Computed values

When Mn$_{3}$Co$_{4}$Pb (space group I4/mmm) is calculated with PET-OMat-S (machine-learned potential) (remark: without LO-TO splitting), the highest phonon wavenumber at q = 0 (without LO–TO splitting) is 275 cm⁻¹. When ilmenite-type ZnSnO3 (space group R-3) (+3% biaxial strain in the (0001) plane, other dimensions held) is calculated with GGA-PBEsol (remark: doubtful), the static k value is 19.6. When Ir2SbAsSe2 (space group P21) is calculated with MACE-MPA-0 (machine-learned potential), the formation enthalpy is -0.45 eV/atom. We ran GGA-PBEsol on strontium orthogermanate (space group I4/mmm) ((001)-plane biaxial strain: +1.5%, cell clamped out of plane) and found that its calculated min. direct gap is 3.037 eV. When TiWCu (space group P4/nmm) is calculated with PET-OMat-S (machine-learned potential), the formation enthalpy is -0.13 eV/atom. We ran optB88-vdW on TaWSe$_{2}$Te$_{2}$ (space group P$\bar{6}$m2) and found that its V/N is 24.9 Å^3/atom. We ran SevenNet-l3i5 (machine-learned potential) on YAg$_{4}$In (space group F$\bar{4}$3m) and found that its formation enthalpy is -0.22 eV/atom. When AlB$_{2}$N$_{3}$ (space group P3m1) (uniaxial strain ∥ [11$\bar{2}$0]: -0.5%) is calculated with PET-OMAD-S (machine-learned potential), the E$_{strain}$ is 0.264 meV per atom and the uniaxial stress (+ tensile, − compressive) is -2.401 GPa.